Calculated properties

| formula | space group | system | theory | result |
|---|---|---|---|---|
| cadmium carbodiimide | No. 166 | manganese atom occupying a cadmium lattice site (Mn_Cd), 1 in 13 | DFT-PBEsol | substitution energy -0.1 eV |
| ZnNi₂Mn | No. 123 | - | PBEsol+DMFT | largest lasting magnetic moment of any d shell in the paramagnetic regime 3.566 μB; maximum equal-time d-shell moment 3.699 μB |
| GaInAl₄P₄As₂ | No. 8 | - | GFN1-xTB (tight binding) | cell volume per atom 22 Å3/atom |
| Ga₃InP₃Sb | No. 25 | tin atom occupying an antimony lattice site (Sn_Sb), 1 in 4 | DFT (LDA) | calculated largest energy gap near the Fermi level 0.237 eV; calculated electronic gap between occupied and empty levels 0.000 eV |